{"formula": "Ca4Cu4TeSSe4", "sg": "P-1", "xc": "r²SCAN", "density [g/cm³]": 4.691, "mean distance to the nearest neighbour [Å]": 2.539, "lattice constant a [Å]": 5.891, "lattice constant b [Å]": 7.240, "lattice constant c [Å]": 8.406, "mean distance from the Ca site to its first shell of neighbours [Å]": 3.146}
{"formula": "NbS", "sg": "P-6m2", "case": "+2% biaxial strain in the (10-10) plane, other dimensions held", "xc": "PBEsol", "density of states within about 0.2 eV of the Fermi level [states/eV per atom]": 0.637, "mean Fermi velocity [10⁵ m/s]": 5.630, "energy relative to the unstrained cell [meV/atom]": 17.50, "mean in-plane stress, positive in tension [GPa]": 8.877}
{"formula": "YbZnSbF", "sg": "#129", "case": "in the EuZnSbF lattice", "xc": "r²SCAN", "remark": "4f levels left out", "median energy of the optical transitions [eV]": 3.747}
{"formula": "YLuIn2Al4", "sg": "#123", "xc": "MACE-MPA-0 (machine-learned potential)", "remark": "without LO-TO splitting", "highest zone-center phonon frequency [cm⁻¹]": 236}